DFT results

According to r2SCAN+rVV10, C12H14CuN4O4 [P21] has a gap slope with pressure of -53.0 meV/GPa, a theoretical gap slope with log volume of 0.57 eV, a theoretical least direct gap slope with log volume of 2.15 eV and a hydrostatic bulk modulus of 10.7 GPa. At the r²SCAN level, Zn2Cu7Sc3 [R-3m] shows a states at the Fermi level of 0.62 per eV per atom. At the r²SCAN level, GaHf4P [I422] shows an elastic constant (C11) of 265 GPa, an elastic constant (C12) of 83.0 GPa, an elastic constant (C13) of 79.2 GPa, an elastic constant (C33) of 274 GPa, an elastic constant (C44) of 116 GPa and an elastic constant (C66) of 92.7 GPa. According to r²SCAN, GaNiFe2N [P4/mmm] has a states at the Fermi level per eV per atom of its element (Fe 3d) of 0.30, a states at the Fermi level per eV per atom of its element (Ni 3d) of 0.18, a states at the Fermi level per eV per atom of its element (Ga 4s) of 0.006, a states at the Fermi level per eV per atom of its element (Ga 4p) of 0.058 and a states at the Fermi level per eV per atom of its element (N 2p) of 0.040. At the r2SCAN+rVV10 level, C15H14Cl2FNO3 [P-1] shows a hole mass (at 22° from [111]) of 7.7 m_e and a hole mass (at 15° from [1−10]) of 14 m_e. At the r²SCAN level, AuAg5Sr6 [Cmmm] shows a volume of 29.2 Å³ per atom. According to r²SCAN, NaSeO2Br [P21/m] has a mean electron effective mass of 0.55 electron masses. According to r²SCAN, Hf3N2 [R-3c] has a nearest neighbours (Hf–N) of 2.24 Å. At the r2SCAN+rVV10 level, Ba8AsP3Cl4 [R-3m] shows an electron density of states mass of 1.1 m_e, an effective density of conduction states at 300 K of 3e+19 per cm³, a distance to the next conduction band of 0.00 eV, a hole mass of 4.1 m_e, a hole density of states mass of 8.0 m_e and an effective density of valence states at 300 K of 5.7e+20 per cm³. At the r²SCAN level, BaMg2Ag [R3m] shows a unscreened plasma energy of free electrons of 4.29 eV, a least unscreened plasma energy over polarisations of 2.84 eV, a lowest plasmon of 8.10 eV, a plasmonic quality −ε1/ε2 at 633 nm of 1.5, a sunlight absorbed by an opaque piece of 35 % and a daylight through a 10 nm film of 58 %. At the r²SCAN level, Al4PdNiSr2 [Amm2] shows an interband ε2 (0.5 eV) of 70, an interband ε2 (0.75 eV) of 54, an interband ε2 (1 eV) of 28, an interband ε2 (1.25 eV) of 18, an interband ε2 (1.5 eV) of 13 and an interband ε2 (2 eV) of 8.7. At the r²SCAN level, ZnCo3Hf2 [R-3m] shows a quadrupole coupling size (Co) of 28.7 MHz, a highest NQR line (Co) of 6.11 MHz, a field gradient Vzz (Zn) of -2.73 ×10²¹ V/m², a field gradient's asymmetry (Zn) of 0.00, a quadrupole coupling size (Zn) of 8.05 MHz and a highest NQR line (Zn) of 2.42 MHz. According to r2SCAN+rVV10, MgErRbCl6 [P-31c] has a mean electron effective mass of 3.20 electron masses. At the r²SCAN level, BiHf2Sc2Sb [I4mm] shows a formation energy of -0.60 eV per atom. According to r²SCAN, GaOF [P21/c] has a volume of 11.8 Å³ per atom. According to r2SCAN+rVV10 shifted to the HSE06 gap, LiTlHg2S4 [I-42m] has a refractive index at 589 nm (across c) of 2.83 and a refractive index at 589 nm (along c) of 2.88.